With r²SCAN, we obtain for WS2 incorporating 10% MoS2 and 10^18.5 tantalum atoms per cm³, grown at 800 °C with anion share 1 under a hydrogen pressure of 10^−2 bar and subsequently heat-treated at 500 °C (remark: hydrogen from H2 or its compound with the anion, whichever gives it the lower chemical potential) a log10 p (cm^-3) of 17.95, an acceptor binding energy of 0.109 eV and a μ − μ_sat of -0.839 eV.